DFT results

| Formula | Functional | Remark | Result |
|---|---|---|---|
| AlBa in contact with amorphous Al<sub>2</sub>O<sub>3</sub> | r²SCAN | a learned potential made the glass; this method failed a lab check: effective work function on HfO₂ | effective work function 3.269 eV |
| Ti<sub>3</sub>Sb in contact with amorphous ZrO<sub>2</sub> | r²SCAN | a learned potential made the glass; this method failed a lab check: effective work function on HfO₂ | effective work function 3.758 eV |
| PbSi<sub>3</sub> in contact with amorphous Al<sub>2</sub>O<sub>3</sub> | r²SCAN | a learned potential made the glass; this method failed a lab check: effective work function on HfO₂ | effective work function 4.281 eV |
| Be<sub>3</sub>Ir in contact with amorphous ZrO<sub>2</sub> | r²SCAN | a learned potential made the glass; this method failed a lab check: effective work function on HfO₂ | effective work function 3.751 eV |
| largely disordered Lu3Pt on amorphous HfSiO4 with 4.5 O/nm² between them | r²SCAN | a learned potential made the glass; this method failed its lab check | effective work function 3.518 eV |
| crystalline Cu3Ir on amorphous Al2O3 with 7 O/nm² between them | r²SCAN | a learned potential made the glass; this method failed its lab check | effective work function 6.316 eV |
| Ca<sub>3</sub>Mo in contact with amorphous HfO<sub>2</sub> | r²SCAN | a learned potential made the glass; this method failed a lab check: effective work function on HfO₂ | effective work function 3.280 eV |
| largely disordered NiTa in contact with amorphous ZrO<sub>2</sub>, with 7 interfacial O atoms per nm² | r²SCAN | a learned potential made the glass; this method failed its lab check | effective work function 4.088 eV |
| crystalline NbTiN<sub>2</sub> in contact with amorphous ZrO<sub>2</sub>, with 2 interfacial O atoms per nm² | r²SCAN | a learned potential made the glass; this method failed its lab check | effective work function 4.247 eV |
| Au<sub>3</sub>Ca in contact with amorphous Al<sub>2</sub>O<sub>3</sub> | r²SCAN | a learned potential made the glass; this method failed a lab check: effective work function on HfO₂ | effective work function 3.878 eV |
| largely disordered Y3Mo on amorphous ZrO2 with 4.5 O/nm² between them | r²SCAN | a learned potential made the glass; this method failed its lab check | effective work function 3.610 eV |
| largely disordered Be3Pt on amorphous Al2O3 | r²SCAN | a learned potential made the glass; this method failed its lab check | effective work function 4.200 eV |
| crystalline Ti<sub>3</sub>ScN<sub>4</sub> in contact with amorphous ZrO<sub>2</sub>, with 7 interfacial O atoms per nm² | r²SCAN | a learned potential made the glass; this method failed its lab check | effective work function 3.775 eV |
| crystalline Nb<sub>3</sub>Mo in contact with amorphous HfO<sub>2</sub>, with 4.5 interfacial O atoms per nm² | r²SCAN | a learned potential made the glass; this method failed its lab check | effective work function 4.048 eV |
| crystalline Hf<sub>3</sub>ZrN<sub>4</sub> in contact with amorphous ZrO<sub>2</sub>, with 2 interfacial O atoms per nm² | r²SCAN | a learned potential made the glass; this method failed its lab check | effective work function 3.668 eV |
| CuPb in contact with amorphous Al<sub>2</sub>O<sub>3</sub> | r²SCAN | a learned potential made the glass; this method failed a lab check: effective work function on HfO₂ | effective work function 4.199 eV |
| crystalline NbRu in contact with amorphous Al<sub>2</sub>O<sub>3</sub>, with 2 interfacial O atoms per nm² | r²SCAN | a learned potential made the glass; this method failed its lab check | effective work function 4.462 eV |
| crystalline PtW in contact with amorphous Al<sub>2</sub>O<sub>3</sub>, with 4.5 interfacial O atoms per nm² | r²SCAN | a learned potential made the glass; this method failed its lab check | effective work function 5.425 eV |
| AlZr on amorphous SiO2 | r²SCAN | a learned potential made the glass | effective work function 3.795 eV; vacuum work function of the separated metal slab 3.850 eV; unrelaxed work of adhesion 1.105 J/m^2 |
| crystalline TiZrN2 on amorphous HfSiO4 with 7 O/nm² between them | r²SCAN | a learned potential made the glass; this method failed its lab check | effective work function 5.053 eV |
| crystalline OsTc in contact with amorphous HfO<sub>2</sub>, with 7 interfacial O atoms per nm² | r²SCAN | a learned potential made the glass; this method failed its lab check | effective work function 5.384 eV |
| crystalline Y in contact with amorphous Al<sub>2</sub>O<sub>3</sub>, with 2 interfacial O atoms per nm² | r²SCAN | a learned potential made the glass; this method failed its lab check | effective work function 3.262 eV |
| crystalline Al<sub>3</sub>Ti in contact with amorphous HfSiO<sub>4</sub> | r²SCAN | a learned potential made the glass; this method failed its lab check | effective work function 4.157 eV |
| Ir<sub>3</sub>Al in contact with amorphous ZrO<sub>2</sub> | r²SCAN | a learned potential made the glass; this method failed a lab check: effective work function on HfO₂ | effective work function 4.532 eV |
| AgAl in contact with amorphous ZrO<sub>2</sub> | r²SCAN | a learned potential made the glass; this method failed a lab check: effective work function on HfO₂ | effective work function 3.697 eV |
| crystalline Mo<sub>3</sub>TaN<sub>4</sub> in contact with amorphous Al<sub>2</sub>O<sub>3</sub>, with 2 interfacial O atoms per nm² | r²SCAN | a learned potential made the glass; this method failed its lab check | effective work function 4.177 eV |
| CuFe in contact with amorphous Al<sub>2</sub>O<sub>3</sub> | r²SCAN | a learned potential made the glass; this method failed a lab check: effective work function on HfO₂ | effective work function 4.047 eV |
| largely disordered IrZr in contact with amorphous Al<sub>2</sub>O<sub>3</sub>, with 4.5 interfacial O atoms per nm² | r²SCAN | a learned potential made the glass; this method failed its lab check | effective work function 4.150 eV |
| largely disordered LuPt in contact with amorphous Al<sub>2</sub>O<sub>3</sub> | r²SCAN | a learned potential made the glass; this method failed its lab check | effective work function 3.534 eV |
| crystalline HfNbN<sub>2</sub> in contact with amorphous ZrO<sub>2</sub>, with 7 interfacial O atoms per nm² | r²SCAN | a learned potential made the glass; this method failed its lab check | effective work function 4.470 eV |
| crystalline Mo in contact with amorphous Al<sub>2</sub>O<sub>3</sub>, with 4.5 interfacial O atoms per nm² | r²SCAN | a learned potential made the glass; this method failed its lab check | effective work function 4.705 eV |
| CaIr on amorphous ZrO2 | r²SCAN | a learned potential made the glass; this method failed a lab check: effective work function on HfO₂ | effective work function 3.595 eV |